{"formula": "trigonal RuW3CN3", "sg": "P3m1, No. 156", "xc": "PBE", "density of states within about 0.2 eV of the Fermi level [states/eV per atom]": 0.611}
{"formula": "orthorhombic HfSi2 (hafnium disilicide)", "sg": "Fddd, No. 70", "case": "constrained to the VSi2 lattice", "xc": "PBEsol", "density of states within about 0.2 eV of the Fermi level [states/eV per atom]": 0.265}
{"formula": "BaSrTi2O6", "sg": "Fm-3m", "xc": "PBE", "volume [Å³ per atom]": 13}
{"formula": "trigonal ordered Zn2Ge0.5Si0.5O4", "sg": "P3m1, No. 156", "xc": "AM05", "hole mass (harmonic mean over directions) [m_e]": 1.345}